DFT results

With r2SCAN, we obtain for MgNiIr (Cmcm) (remark: the magnetic order is undecided) a net magnetic moment μ of 0.00 μB/atom.

Calculations on Ba16Ru3O20 (Immm) with r2SCAN (remark: the magnetic order is undecided) yield a net magnetic moment μ of 0.00 μB/atom.

With HSE06, we obtain for Ga7RhTi8O28 (P1) a net magnetic moment μ of 0.00 μB/atom.

Calculations on AcHf2N3 (P-3m1) with r2SCAN yield a net magnetic moment μ of 0.00 μB/atom.

With r2SCAN, we obtain for IrAl2 (Fm-3m) a net magnetic moment μ of 0.00 μB/atom.

Calculations on TlBaBiWO6 (R3) with r2SCAN yield a net magnetic moment μ of 0.00 μB/atom.

Calculations on D023-ZrGa3 (I4/mmm) with revTPSS yield a net magnetic moment μ of 0.00 μB/atom.

With optB86b-vdW, we obtain for KMgAs (P4/nmm) a net magnetic moment μ of 0.00 μB/atom.

Calculations on BaIrO4 (P-1) with r2SCAN (remark: the magnetic order is undecided) yield a net magnetic moment μ of 0.00 μB/atom.

With HSEsol, we obtain for Fr2Si4O9 (P63/m) a net magnetic moment μ of 0.00 μB/atom.

Calculations on Ba8O(O2)7 (C2/m) with r2SCAN yield a net magnetic moment μ of 0.00 μB/atom.

Calculations on Ca11Pb2Ge17O48 (P1) with HSE06 yield a net magnetic moment μ of 0.00 μB/atom.

Calculations on AlV(P2O7)2 (P21) with r2SCAN+rVV10 yield a net magnetic moment μ of 0.00 μB/atom.

With r2SCAN, we obtain for Cu2HfSi2S6 (C2) a net magnetic moment μ of 0.00 μB/atom.

With r2SCAN+U, we obtain for LiMg14Ni4MoO20 (P21/m) a net magnetic moment μ of 0.00 μB/atom.

With HSEsol, we obtain for CdBe3Se4 (P21) a net magnetic moment μ of 0.00 μB/atom.

With r2SCAN+rVV10, we obtain for Ca2SeS (P-4m2) a net magnetic moment μ of 0.00 μB/atom.

With r2SCAN, we obtain for Mo3IrC2 (P-6m2) a net magnetic moment μ of 0.00 μB/atom.

Calculations on Sr3NTe (Pm-3m) with PBEsol yield a net magnetic moment μ of 0.00 μB/atom.

With r2SCAN+rVV10, we obtain for PtZn2 (Cmmm) a net magnetic moment μ of 0.00 μB/atom.

Calculations on SrHfGe2O7 (C2) with r2SCAN+rVV10 yield a net magnetic moment μ of 0.00 μB/atom.

Calculations on Sn4Ge4Cl3F13 (P1) with r2SCAN+rVV10 yield a net magnetic moment μ of 0.00 μB/atom.

With r2SCAN, we obtain for Sr2VO4I (Pbcm) a net magnetic moment μ of 0.00 μB/atom.

Calculations on Cs2HfSb2 (Ibam) with r2SCAN+rVV10 yield a net magnetic moment μ of 0.00 μB/atom.

With r2SCAN, we obtain for FeSi16H12 (P-1) a net magnetic moment μ of 0.00 μB/atom.

Calculations on La4FeCo3Si4 (P-42m) with r2SCAN yield a net magnetic moment μ of 0.04 μB/atom.

With HSE06+D3, we obtain for Mo17TcS36 (Amm2) (remark: the magnetic order is undecided) a net magnetic moment μ of 0.02 μB/atom.

With HSE06+D3, we obtain for AlSn2I3Cl4 (P-3) a net magnetic moment μ of 0.00 μB/atom.

Calculations on SrMg3Pt2Ga2 (P3m1) with r2SCAN yield a net magnetic moment μ of 0.00 μB/atom.

Calculations on NbZnAl2 (I4/mmm) with r2SCAN yield a net magnetic moment μ of 0.00 μB/atom.

With r2SCAN, we obtain for Co15Ni3Pb (P-3) (remark: the magnetic order is undecided) a net magnetic moment μ of 1.55 μB/atom.

Calculations on Li2WO4 (Pnma) with r2SCAN yield a net magnetic moment μ of 0.00 μB/atom.